{"formula": "Ga dangling-bond centre with two As and one O neighbours near the interface of Al₂O₃ and cation-terminated In₀.₅Ga₀.₅As(001)", "case": "0.4 Å into In₀.₅Ga₀.₅As from interface 1 (cation-terminated top (001) face of In₀.₅Ga₀.₅As, in contact with Al₂O₃)", "xc": "HSE06", "remark": "one site in one model; one charge is only metastable; this method failed its lab check on Si and SiC", "+1/0 CTL relative to the In₀.₅Ga₀.₅As VBM [eV]": 0.85, "E_CBM(In₀.₅Ga₀.₅As) − ε(+1/0) [eV]": -0.33, "E_t − E_v (+1/0), a-Al₂O₃ [eV]": 3.21, "(+1/0) charge transition level below the CBM of amorphous Al₂O₃ [eV]": 2.23, "0/-1 CTL relative to the In₀.₅Ga₀.₅As VBM [eV]": 0.95, "E_CBM(In₀.₅Ga₀.₅As) − ε(0/-1) [eV]": -0.43}